the transition state of the gas-phase ligand exchange MoO2I2 + SiH2Cl2 → MoH(O)2I + SiHCl2I, singlet path / ωB97X-D3(BJ) / imaginary frequency magnitude 116 cm-1 / length of the additional Mo-Si bond between the two reactants 3.28 Å / bond order (Mayer) of the additional Mo···Si bonding interaction between the reactants 0.17 / Hirshfeld fragment charge (first reactant) 0.04 e
saddle point of the gas-phase SiCl(CH₃)₃ + Si(NH₂)₄ → Si(CH₃)₃(NH₂) + SiCl(NH₂)₃ reaction, singlet path, step 1 of 2; second reactant: a molecular model of an amino group; surface modeled: silicon nitride / ωB97X-D3(BJ) / imaginary frequency magnitude 84 cm-1 / Hirshfeld fragment charge (first reactant) -0.24 e
transition state of the gas-phase protolysis Ir(MeCp)(chd) + HCOOH → Ir(HCOO)(chd) + MeCpH, singlet path; MeCpH: 1-methylcyclopentadiene, chd: 1,3-cyclohexadiene / ωB97X-D3(BJ) / imaginary frequency magnitude 1592 cm-1 / Hirshfeld fragment charge (first reactant) 0.08 e
transition state for Si(OCH₃)₃(CH₂CH₂CH₃) + Si(OH)(NH₂)₃ → Si(NH₂)₃(OSi(OCH₃)₂(CH₂CH₂CH₃)) + CH₃OH in the gas phase, singlet path; second reactant: a molecular model of a silanol on nitride; surface modeled: silicon nitride / ωB97X-D3(BJ) / imaginary frequency magnitude 813 cm-1 / Hirshfeld fragment charge (first reactant) 0.04 e
transition state of the gas-phase reaction HfCpCl3 + SiH(NH2)3 → HfHCpCl2 + SiCl(NH2)3, singlet path; second reactant: a molecular model of a hydride on nitride; surface modeled: silicon nitride / ωB97X-D3(BJ) (remark: another of the model's groups binds in the highest saddle, which may lie too low) / imaginary frequency magnitude 83 cm-1 / length of the additional Hf-Si bond between the two reactants 3.05 Å / bond order (Mayer) of the additional Hf···Si bonding interaction between the reactants 0.15 / length of the additional Hf-N bond between the two reactants 2.34 Å / bond order (Mayer) of the additional Hf···N bonding interaction between the reactants 0.42 / Hirshfeld fragment charge (first reactant) -0.14 e
the transition state of the gas-phase insertion Zn(CH3)2 + SiF2 → Zn(SiF2CH3)(CH3), singlet path / ωB97X-D3(BJ) / imaginary frequency magnitude 174 cm-1 / Hirshfeld fragment charge (first reactant) 0.13 e
transition state of the gas-phase ligand exchange Cu(dmap)2 + BH3 → CuH(dmap) + BH2OCH(CH2N(CH3)2)(CH3), doublet path, step 1 of 2; dmap: 1-dimethylamino-2-propoxide / ωB97X-D3(BJ) / imaginary frequency magnitude 109 cm-1 / length of the additional Cu-B bond between the two reactants 2.46 Å / bond order (Mayer) of the additional Cu···B bonding interaction between the reactants 0.18 / Hirshfeld fragment charge (first reactant) 0.40 e / net spin population on the first reactant fragment 0.98
TS of the oxidative addition Co(CO)₂(NO)(g) + H₂O(g) → CoH(OH)(CO)₂(NO)(g), on the singlet potential energy surface / ωB97X-D3(BJ) (remark: spin-contaminated) / imaginary frequency magnitude 857 cm-1 / Hirshfeld fragment charge (first reactant) 0.21 e / magnitude of the net spin population on the first reactant's atoms 0.09
TS of the oxidative addition RhCl(PF₃)(g) + SiH₂Cl₂(g) → Rh(SiH₂Cl)Cl₂(PF₃)(g), step 2 of the 2-step path with 2S+1 = 1 / ωB97X-D3(BJ) / imaginary frequency magnitude 137 cm-1 / length of the additional Rh-Cl bond between the two reactants 2.64 Å / bond order (Mayer) of the additional Rh···Cl bonding interaction between the reactants 0.30 / Hirshfeld fragment charge (first reactant) 0.04 e
TS of the oxidative addition Rh(CH₂CHCH₂)(CO)₂(g) + HCl(g) → RhH(CH₂CHCH₂)Cl(CO)₂(g), on the singlet potential energy surface / ωB97X-D3(BJ) / imaginary frequency magnitude 687 cm-1 / Hirshfeld fragment charge (first reactant) 0.24 e
transition state of the gas-phase abstraction Ti(N(CH3)2)4 + H → Ti(CH3NCH2)(N(CH3)2)3 + H2, on the S = 1/2 spin surface / ωB97X-D3(BJ) / imaginary frequency magnitude 1071 cm-1 / Hirshfeld fragment charge (first reactant) 0.07 e / net spin population on the first reactant fragment 0.47
Rh(CH₂CHCH₂)₃ + Al(CH₃)₃ → Rh(CH₂CHCH₂)₂(CH₃) + Al(CH₂CHCH₂)(CH₃)₂ ligand-exchange transition state in the gas phase, on the singlet potential energy surface / ωB97X-D3(BJ) / imaginary frequency magnitude 92 cm-1 / length of the additional Rh-Al bond between the two reactants 2.43 Å / bond order (Mayer) of the additional Rh···Al bonding interaction between the reactants 0.46 / length of the additional C-Al bond between the two reactants 2.75 Å / bond order (Mayer) of the additional C···Al bonding interaction between the reactants 0.13 / Hirshfeld fragment charge (first reactant) 0.19 e
transition state of the gas-phase reaction Hf(CH3O)(MeCp)2(CH3) + Si(NH2)4 → Hf(NHSi(NH2)3)(MeCp)2(CH3) + CH3OH, singlet path; second reactant: a molecular model of an amino group; surface modeled: silicon nitride / ωB97X-D3(BJ) / imaginary frequency magnitude 535 cm-1 / Hirshfeld fragment charge (first reactant) 0.05 e
the transition state of the gas-phase ligand exchange MoH2Cp2 + Zn(C2H5)2 → MoH(C2H5)Cp2 + ZnH(C2H5), singlet path / ωB97X-D3(BJ) / imaginary frequency magnitude 185 cm-1 / length of the additional Mo-Zn bond between the two reactants 2.73 Å / bond order (Mayer) of the additional Mo···Zn bonding interaction between the reactants 0.25 / Hirshfeld fragment charge (first reactant) 0.10 e
transition state of the gas-phase protolysis Ir(C2H4)2Cp + HI → Ir(C2H4)2I + CpH, on the singlet potential energy surface / ωB97X-D3(BJ) / imaginary frequency magnitude 76 cm-1 / length of the additional Ir-H bond between the two reactants 2.11 Å / bond order (Mayer) of the additional Ir···H bonding interaction between the reactants 0.16 / Hirshfeld fragment charge (first reactant) 0.60 e
transition state of the gas-phase reaction Hf(MeCp)2(CH3)2 + SiH3OH → Hf(OSiH3)(MeCp)2(CH3) + CH4, singlet path; second reactant: a molecular model of a lone silanol, in its smallest model; surface modeled: silica / ωB97X-D3(BJ) / imaginary frequency magnitude 398 cm-1 / length of the additional Hf-H bond between the two reactants 2.25 Å / bond order (Mayer) of the additional Hf···H bonding interaction between the reactants 0.15 / Hirshfeld fragment charge (first reactant) 0.02 e
the transition state of the gas-phase protolysis SiH2Cl2 + (CH3)2NNH2 → SiHCl2NHN(CH3)2 + H2, singlet path / ωB97X-D3(BJ) / imaginary frequency magnitude 1512 cm-1 / length of the additional Si-H bond between the two reactants 1.85 Å / bond order (Mayer) of the additional Si···H bonding interaction between the reactants 0.20 / Hirshfeld fragment charge (first reactant) -0.19 e
TS of the oxidative addition RhCl(CO)₂(g) + HI(g) → RhHClI(CO)₂(g), on the singlet potential energy surface / ωB97X-D3(BJ) / imaginary frequency magnitude 400 cm-1 / Hirshfeld fragment charge (first reactant) -0.18 e
transition state for Si(OCH₃)₃(CH₂CH₂CH₃) + SiH(OSiH₃)₃ → Si(OCH₃)₂(CH₂CH₂CH₃)(Si(OSiH₃)₃) + CH₃OH in the gas phase, singlet path; second reactant: a molecular model of a hydride; surface modeled: silica / ωB97X-D3(BJ) / imaginary frequency magnitude 672 cm-1 / length of the additional Si-H bond between the two reactants 1.97 Å / bond order (Mayer) of the additional Si···H bonding interaction between the reactants 0.16 / Hirshfeld fragment charge (first reactant) 0.19 e
the transition state of the gas-phase addition Ta((CH3)3CN)(N(CH3)2)3 + N2H4 → Ta((CH3)3CNH)(N(CH3)2)3(NH2NH), singlet path / ωB97X-D3(BJ) / imaginary frequency magnitude 1595 cm-1 / length of the additional Ta-H bond between the two reactants 2.14 Å / bond order (Mayer) of the additional Ta···H bonding interaction between the reactants 0.14 / Hirshfeld fragment charge (first reactant) 0.10 e
transition state for the gas-phase addition reaction MoOCl₄ + BCl₃ → Mo(BCl₂O)Cl₅, step 2 of the 2-step path with 2S+1 = 1 / ωB97X-D3(BJ) / imaginary frequency magnitude 129 cm-1 / Hirshfeld fragment charge (first reactant) 0.08 e
gas-phase protonolysis TS for NbF₅ + (CH₃)₃CNH₂ → Nb((CH₃)₃CNH)F₄ + HF, on the singlet potential energy surface / ωB97X-D3(BJ) / imaginary frequency magnitude 111 cm-1 / Hirshfeld fragment charge (first reactant) -0.12 e
the transition state of the gas-phase reaction Hf(CH3O)3Cp + cyclo[OSiH2OSiH2OSiH2] → Hf(OSiH2OSiH2OSiH2OCH3)(CH3O)2Cp, singlet path; second reactant: a molecular model of a siloxane ring of three Si; surface modeled: silica / ωB97X-D3(BJ) / imaginary frequency magnitude 117 cm-1 / Hirshfeld fragment charge (first reactant) 0.20 e
transition state of the gas-phase reaction HF + Si(OSiH3)3 → H + SiF(OSiH3)3, doublet path; second reactant: a molecular model of an E′ centre, which is a threefold Si with an unpaired electron; surface modeled: silica / ωB97X-D3(BJ) / imaginary frequency magnitude 393 cm-1 / length of the additional H-Si bond between the two reactants 1.66 Å / bond order (Mayer) of the additional H···Si bonding interaction between the reactants 0.56 / Hirshfeld fragment charge (first reactant) -0.08 e / net spin population on the first reactant fragment 0.63
gas-phase protonolysis TS for WCl₆ + HCOOH → W(HCOO)Cl₅ + HCl, on the singlet potential energy surface / ωB97X-D3(BJ) / imaginary frequency magnitude 159 cm-1 / Hirshfeld fragment charge (first reactant) -0.01 e
transition structure for gas-phase silyl-group transfer between Si(OCH₃)₄ and SiH₄ to form CH₃OSi(OCH₃)(SiH₃)OCH₃ and CH₃OH, on the singlet potential energy surface / ωB97X-D3(BJ) / imaginary frequency magnitude 491 cm-1 / Hirshfeld fragment charge (first reactant) 0.15 e
ScCl₃ + SiH₂Cl₂ → ScHCl₂ + SiHCl₃ ligand-exchange transition state in the gas phase, step 1 of the 2-step path with 2S+1 = 1 / ωB97X-D3(BJ) / imaginary frequency magnitude 128 cm-1 / length of the additional Sc-Si bond between the two reactants 2.84 Å / bond order (Mayer) of the additional Sc···Si bonding interaction between the reactants 0.19 / length of the additional Sc-Cl bond between the two reactants 2.58 Å / bond order (Mayer) of the additional Sc···Cl bonding interaction between the reactants 0.44 / Hirshfeld fragment charge (first reactant) -0.07 e
the transition state of the gas-phase protolysis MoCp(CO)2(NO) + HCOOH → Mo(HCOO)(CO)2(NO) + CpH, singlet path / ωB97X-D3(BJ) / imaginary frequency magnitude 1361 cm-1 / Hirshfeld fragment charge (first reactant) 0.14 e
gas-phase protonolysis TS for RhCl(PF₃)₂ + N₂H₄ → Rh(NH₂NH)(PF₃)₂ + HCl, step 1 of the 2-step path with 2S+1 = 1 / ωB97X-D3(BJ) / imaginary frequency magnitude 48 cm-1 / length of the additional Cl-H bond between the two reactants 2.07 Å / bond order (Mayer) of the additional Cl···H bonding interaction between the reactants 0.21 / Hirshfeld fragment charge (first reactant) -0.33 e
transition state of the gas-phase abstraction Cu(acac)2 + CH3 → Cu(CH3C(O)CHC(CH2)O)(acac) + CH4, triplet path; acac: acetylacetonate / ωB97X-D3(BJ) / imaginary frequency magnitude 1649 cm-1 / Hirshfeld fragment charge (first reactant) -0.02 e / net spin population on the first reactant fragment 1.46
the transition state of the gas-phase abstraction Al(C2H5)3 + OH → Al(C2H4)(C2H5)2 + H2O, doublet path / ωB97X-D3(BJ) / imaginary frequency magnitude 1232 cm-1 / length of the additional Al-O bond between the two reactants 1.87 Å / bond order (Mayer) of the additional Al···O bonding interaction between the reactants 0.72 / Hirshfeld fragment charge (first reactant) 0.09 e / net spin population on the first reactant fragment 0.90
transition state of the gas-phase protolysis MoOCl4 + CH3CH(CH3)OH → MoO(CH3CH(CH3)O)Cl3 + HCl, on the singlet potential energy surface / ωB97X-D3(BJ) / imaginary frequency magnitude 859 cm-1 / Hirshfeld fragment charge (first reactant) -0.10 e